Calculated properties

Q: What does PBEsol give for BaTi2O5 (C2/m, monoclinic)?
A: The mean electron effective mass is 0.82 m_e.

Q: What does AK13 give for CrGaB2O6 (R-3, rhombohedral) (remark: doubtful)?
A: The mean electron effective mass is 4.63 m_e.

Q: What does r²SCAN give for Ba2CPNIBr (Pm, monoclinic)?
A: The mean electron effective mass is 1.58 m_e.

Task: estimate the r²SCAN result for Ba4Ca2SnGeTe8 (C2/m, monoclinic) (+3% shear strain between [001] and [010]).
Answer: mean electron effective mass 0.42 m_e

Task: estimate the TASK result for GeCl4 (I-42m) (at 6 GPa).
Answer: mean electron effective mass 1.01 m_e

Q: What does r²SCAN give for Sc2VPO8 (I-4m2)?
A: The mean electron effective mass is 1.63 m_e.

Task: estimate the r²SCAN result for CaGa2GeO6 (R-3, rhombohedral).
Answer: mean electron effective mass 0.36 m_e

Q: What does LDA give for Li2MgZrSeS3 (Pm)?
A: The mean electron effective mass is 0.36 m_e.

Task: estimate the GLLB-SC result for MgIn2HfO6 (R-3, rhombohedral).
Answer: mean electron effective mass 0.41 m_e

Q: What does HLE16 give for anti-Ruddlesden–Popper Ca4Bi2O (+3.6% shear strain between [001] and [100])?
A: The mean electron effective mass is 0.30 m_e.

Q: What does HSE06+D3(BJ) give for ordered SnTe0.25S1.75 (P3m1, trigonal) (+1.5% biaxial strain in the (0001) plane)?
A: The mean electron effective mass is 0.44 m_e.

Q: What does rSCAN give for SnGeSi4N8 (I-4, tetragonal)?
A: The mean electron effective mass is 0.43 m_e.

Q: What does HSE06+D3(BJ) give for C12H8AuN5O3 (C2, monoclinic) (+0.75% biaxial strain in the (001) plane)?
A: The mean electron effective mass is 3.37 m_e.

Q: What does r²SCAN give for ordered Cd0.2Zn0.8Se (I-4m2, tetragonal) (on the lattice of PbZn4Se5)?
A: The mean electron effective mass is 0.11 m_e.

Q: What does r²SCAN give for KAgC2N2 (R-3m, rhombohedral)?
A: The mean electron effective mass is 0.80 m_e.

Q: What does rev-vdW-DF2 give for GaBN2 (Pmma, orthorhombic)?
A: The mean electron effective mass is 0.48 m_e.

Q: What does PBEsol give for BaNiO2 (Cmcm) (+2.4% biaxial strain in the (100) plane)?
A: The mean electron effective mass is 1.33 m_e.

Task: estimate the r2SCAN+D3(BJ) result for C6H7IO3 (P1, triclinic).
Answer: mean electron effective mass 1.99 m_e

Task: estimate the LDA result for HfSnS4 (P-3m1, trigonal).
Answer: mean electron effective mass 0.52 m_e

Task: estimate the rVV10 result for C6H3Cl3 (C2/c, monoclinic) (at 4 GPa).
Answer: mean electron effective mass 2.10 m_e

Q: What does GFN1-xTB (tight binding) give for Si3C4 (C2/m, monoclinic)?
A: The mean electron effective mass is 0.65 m_e.

When RbCl (Fm-3m) is measured, the electron mass is 1.03 m_e (polaron mass, cyclotron resonance).
Task: estimate the SOGGA result for RbCl (R3m, rhombohedral).
Answer: mean electron effective mass 0.43 m_e

Task: estimate the PBEsol result for NaLi2LuP2 (P-3m1, trigonal).
Answer: mean electron effective mass 0.41 m_e

Q: What does AK13 give for CsCu2P (I41/amd, tetragonal) (at 0.5 GPa)?
A: The mean electron effective mass is 0.53 m_e.

Task: estimate the WC result for KCdPS4 (I-4, tetragonal).
Answer: mean electron effective mass 0.60 m_e

Task: estimate the TASK result for ZrPtS4 (P2/m, monoclinic) (+1% uniaxial strain along [001], other dimensions held).
Answer: mean electron effective mass 0.50 m_e

Task: estimate the r²SCAN result for HfZr2SiC4 (P3m1).
Answer: mean electron effective mass 0.55 m_e

Task: estimate the PBEsol result for CsHBr2 (I4/mcm) (+0.75% shear strain between [110] and [001]).
Answer: mean electron effective mass 0.35 m_e

Task: estimate the HSE06 result for Cs4Rb4ZnHgBi4 (C2/m, monoclinic).
Answer: mean electron effective mass 0.24 m_e

Q: What does SCAN give for GeTiO3 (P4mm, tetragonal) (at 16 GPa) (remark: doubtful)?
A: The mean electron effective mass is 0.97 m_e.

Task: estimate the HSEsol result for KGaBr6 (P1, triclinic) (remark: doubtful).
Answer: mean electron effective mass 1.85 m_e

Q: What does PBEsol give for Mg2CuAlTe4 (I-42m, tetragonal)?
A: The mean electron effective mass is 0.14 m_e.